DFT results

DFT-PBEsol predicts that Ti₇Ge₂N₁₀ (P3̄m1, no. 164) (compare: mixture) has a PBEsol equilibrium volume of 10.08 Å³/atom and an energy of formation ΔEf (GGA-PBEsol) of -1.431 eV per atom.

DFT-PBEsol gives CaCu₂Al (P6₃/mmc, no. 194) (compare: mixture) a PBEsol equilibrium volume of 18.77 Å³/atom and an energy of formation ΔEf (GGA-PBEsol) of -0.244 eV per atom.

DFT-PBEsol predicts that Ga₃O₄ (C2/m, no. 12) (compare: mixture) has a PBEsol equilibrium volume of 13.02 Å³/atom and an energy of formation ΔEf (GGA-PBEsol) of -1.829 eV per atom.

DFT-PBEsol gives In₅Pb₂Te₂ (P4/nmm, no. 129) (compare: mixture) a PBEsol equilibrium volume of 29.38 Å³/atom and an energy of formation ΔEf (GGA-PBEsol) of -0.127 eV per atom.

DFT-PBEsol predicts that HfZrN2 (R-3m) (compare: structure) has a PBEsol equilibrium volume of 11.60 Å³/atom and an energy of formation ΔEf (GGA-PBEsol) of -1.913 eV per atom.

DFT-PBEsol gives Pd₅Ag₂Au₅ (P4̄m2, no. 115) (compare: elements) a PBEsol equilibrium volume of 15.83 Å³/atom and an energy of formation ΔEf (GGA-PBEsol) of -0.103 eV per atom.